Computed values

Formula	Space group	Case	Theory	Frequency below which heat is carried in 100 nm grains (50%) [cm-1]	Frequency below which heat is carried in 100 nm grains (90%) [cm-1]
BaP3	C2/m	at T = 300 K	r2SCAN	57	107
Ni2Ge3O8	C2/m	at T = 300 K	r²SCAN+U	100	265
α-Sr2V2O7	-	at T = 300 K	r2SCAN	53	170
CuSbTe2	Pnma	at T = 300 K	r²SCAN+rVV10	35	75
BaMg2Sb2	I4/mmm	at T = 300 K	r²SCAN+rVV10	66	251
Eu3(BO3)2	C2/c	at T = 600 K	r2SCAN	50	139
ZnGaON	Pmc21	at T = 600 K	r2SCAN	103	225
CaCr2O4	Pnma	at T = 300 K	r²SCAN+U	154	287